DFT results

r2SCAN run on gamma2-Mn5Al8 finished: elastic constant (C11) = 169 GPa, elastic constant (C12) = 49.6 GPa, elastic constant (C13) = 44.1 GPa, elastic constant (C33) = 169 GPa, elastic constant (C44) = 64.5 GPa, elastic constant (C14) = -3.3 GPa
r2SCAN run on tetragonal Sr2MgZn4Si3 (space group P-4m2, no. 115) finished: permittivity at 633 nm (ε1) = 10, permittivity at 633 nm (ε2) = 22
r2SCAN + spin-orbit coupling run on tetragonal TlAg2VS4 (space group I-42m, no. 121) finished: valence spin splitting = 0.00 meV, conduction spin splitting = 0.00 meV
r2SCAN run on tetragonal Y2Sc4Si3O2 (space group I4/mmm, no. 139) finished: electrons per atom (filled shells, O 2p) = 4.9, band centre from the Fermi level (filled shells, O 2p) = -6.20 eV
r2SCAN+U run on rhombohedral Bi6NpO12 (space group R-3, no. 148) finished: nearest neighbours (Np–O) = 2.07 Å, nearest neighbours (Bi–O) = 2.15 Å
HSE06 run on hexagonal CaAl12O19 (space group P6_3mc, no. 186) finished: computed band gap = 6.4 eV
r2SCAN run on rhombohedral K3Cu(CN)4 (space group R3c, no. 161) finished: elastic constant (C11) = 26.0 GPa, elastic constant (C12) = 10.8 GPa, elastic constant (C13) = 15.4 GPa, elastic constant (C33) = 36.4 GPa, elastic constant (C44) = 6.3 GPa, elastic constant (C14) = 1.4 GPa
r2SCAN shifted to the HSE06 gap run on RbUPuO6 (space group C2/m) finished: refractive index at long wavelengths = 2.06, electronic permittivity = 4.23, refractive index at 589 nm = 2.17, birefringence at long wavelengths = 0.153, birefringence at 589 nm = 0.233, onset of direct absorption at 1 per μm = 2.70 eV
r2SCAN run on Ca2MgNi3Ge4 (space group P-4m2) finished: permittivity at 633 nm (ε1) = -6.4, permittivity at 633 nm (ε2) = 12
r2SCAN run on SrRhPtSn2 (space group P4/nmm) finished: plasma frequency = 3.89 eV, rms Fermi velocity = 5.95 ×10⁵ m/s, resistivity times mean free path = 20.2 ×10⁻¹⁶ Ω m², lowest plasma frequency = 2.95 eV, highest plasma frequency = 4.29 eV, resistivity times mean free path along best axis = 16.2 ×10⁻¹⁶ Ω m²
r2SCAN run on monoclinic Bi2CuO3(SO4) (space group C2/c, no. 15) finished: gap slope with pressure = 14.2 meV/GPa, computed gap slope with log volume = -0.83 eV, log moment slope with log volume = 0.06, hydrostatic bulk modulus = 58.5 GPa
r2SCAN+rVV10 run on trigonal LiGaPaCl6 (space group P-31c, no. 163) finished: electron density of states mass = 18 m_e, effective density of conduction states at 300 K = 1.9e+21 per cm³, distance to the next conduction band of its spin = 0.00 eV, distance to the conduction bottom of the other spin = 0.34 eV, hole density of states mass = 23 m_e, effective density of valence states at 300 K = 2.8e+21 per cm³